DFT results

Na2GaAlC2 (P-4m2) (along: 0 0 1) was studied in r²SCAN, where its ideal tensile strength equals 3.9 GPa and its tensile strain at the peak stress equals 8 %.